Simulation summary

Task: estimate the DD-PBE0 on HSE06 geometries result for Sc replacing Zr in monoclinic ZrO₂ [No. 14] (charge 0, spin 1/2, about C1 symmetry, nucleus: Sc with 7 O at 2.06 to 2.35 Å, part of the defect, 2.2 Å from the atom with the most spin) (remark: not checked against measurements; a lower, rearranged state exists).
Answer: eQV_zz/h at the ⁴⁵Sc nucleus -13.0 MHz